Computed values

| Crystal | Symmetry | Case | Method | Remark | Result |
|---|---|---|---|---|---|
| gaseous CoCp | - | name: (cyclopentadienyl)cobalt | binary-encounter-Bethe (BEB) theory on G0W0 levels//ωB97X-D3(BJ) | not checked against measurements | electron-impact TICS at 8 eV 0.236 Å²; electron-impact TICS at 10 eV 1.08 Å²; electron-impact TICS at 12 eV 2.06 Å²; electron-impact TICS at 15 eV 3.98 Å²; electron-impact TICS at 20 eV 7.30 Å²; electron-impact TICS at 30 eV 12.1 Å² |
| H-loss step CH3NH* → CH3N* + H* on the ScSi(010) slab (Sc/Si-terminated, bulk cell edges c < a < b) | - | - | harmonic transition-state theory on RPBE//rev-vdW-DF2 | - | log₁₀ of the forward rate constant kf (s⁻¹) at 200 °C -4.2; log₁₀ of the forward rate constant kf (s⁻¹) at 300 °C -1.3; log₁₀ of the forward rate constant kf (s⁻¹) at 400 °C 0.8; log10 of the reverse rate constant in s⁻¹ at 300 °C, per site at unit coverages 3.9 |
| cubic Y2O3 | Ia-3 | F on O's site next to N on O's site, charge +1, spin 1/2, about C1 symmetry | r2SCAN on HSE06 geometries | - | total net spin on fluorine atoms 0.00 electrons; total net spin on nitrogen atoms 0.84 electrons; total net spin on oxygen atoms 0.13 electrons; total net spin on yttrium atoms 0.02 electrons |
| interstitially incorporated H close to where an amorphous HfO2 film meets a single layer of WS2 | - | 6.0 Å into the amorphous HfO2 from interface 1, bonded to 1 O at charge +1, bonded to 2 Hf at charge -1, Fermi level at the VBM of monolayer WS2, against H2 molecules | HSE06+D3(BJ) | one site in one model; not converged with the cell's size; its depth differs with its charge; not checked against measurements | E_f (q = +1) -2.28 eV |